{"compound": "Ti₂ZrHfC₂N₂", "space_group": "C2/m", "method": "r2SCAN", "density [g/cm³]": 7.783, "mean distance to the nearest neighbour [Å]": 2.182, "lattice constant a [Å]": 20.66, "lattice constant b [Å]": 3.163, "lattice constant c [Å]": 5.473, "β of the conventional cell [°]": 95.05}